Computed values

| formula | case | method | remark | stable charge state in the p-type limit (E$_{F}$ at the top of the 4H-SiC valence band) [e] | most stable charge state when E$_{F}$ lies at the CBM of 4H-SiC [e] |
|---|---|---|---|---|---|
| substitutional Si on the C site near the interface of nitrided SiO$_{2}$ on 4H-SiC(11-20) | in 4H-SiC, d = 3.8 Å from interface 2, site CN = 4 (Si) | HISS | one site in one model; shallow levels aren't counted | 2 | 0.00 |